the gas-phase reaction B(NMe2) → B + NMe2 was studied in ωB97M-V//PBE0-D3(BJ) (remark: not checked against measurements), where its reaction enthalpy for bond cleavage at 298 K equals 512.9 kJ mol⁻¹, its reaction Gibbs free energy at 298 K and 1 bar equals 470 kJ mol⁻¹, its reaction Gibbs free energy at 500 K and 1 bar equals 441 kJ mol⁻¹ and its reaction Gibbs free energy at 700 K and 1 bar equals 413 kJ mol⁻¹. Within HISS, molecular O2 at an interstitial site in a-Ga-Zn-O (Ga:Zn atomic ratio 1:5) (mean over sites next to voids) (remark: a learned potential made the glass; not checked against measurements, and a related check on crystals missed) is found to have a defect correlation energy U_eff of 0.29 eV. Within r2SCAN+rVV10 on rescaled rev-vdW-DF2 geometries, one B-for-Al substitution 4.0 Å deep in Al3Ti(110) with Al termination (remark: the same calculation in rev-vdW-DF2 missed its lab check on pure metals) is found to have a substitution energy E_sub with BH3 gas minus 3/2 H2 as the B reservoir and solid Al as the Al reservoir of 0.51 eV. Within optB88-vdW//rev-vdW-DF2, Ru(cyclo[C(CH2CH2)CHCHCHCH])(EtCp) adsorbed on Ru(10-11) (remark: the same calculation in rev-vdW-DF2 missed its lab check; some starts fell apart, so it may be short-lived) is found to have a reaction energy of formation from solid ruthenium, gaseous CH4 and gaseous H2 of 10.76 eV.